DFT results

We ran r²SCAN+rVV10 on a surface Hf atom (bonded to 7 O; 1.8 Å below the adsorbate-free surface's top heavy atom) beside reacted EtCOOH (split into C3H5O2 (on Hf) and H (on O)) on hydroxylated monoclinic HfO2(-111), with 2.3 terminal OH and 2.3 bridging OH per nm² (coverage 0.76 per nm²) (remark: other products may be lower) and found that its Hf-O bond length (min) is 2.05 Å and its longest Hf-O bond distance is 2.28 Å.